| Crystal | Space group | Method | Result |
|---|---|---|---|
| BaIn2 | P63/mmc | r2SCAN | crystal density 6.12 g/cm^3; formation energy with respect to competing phases 18 meV atom⁻¹; cohesive energy of the solid 2.92 eV per atom; total density of states (TDOS) at EF 0.04 per eV per atom |
| rhombohedral ordered GaSe₀.₂₅S₀.₇₅ | R3m | r2SCAN+rVV10 | crystal density 4.22 g/cm^3; formation energy with respect to competing phases 14 meV atom⁻¹; cohesive energy of the solid 3.74 eV per atom |
| monoclinic InBO₂ | P2₁ | PBE | net magnetic moment μ 0.00 μB/atom |
| trigonal In₂S₃ | - | optB86b-vdW | net magnetic moment μ 0.00 μB/atom |